First-principles data

r²SCAN+U predicts that Na2CrNpO6 (P2_1/c) has an on-site magnetic moment m_Cr of 2.32 μB and an on-site magnetic moment m_Np of 0.32 μB.
r²SCAN+U+rVV10 predicts that VIBr3 (Pmn2_1) has a CBM effective mass of 4.70 m_e.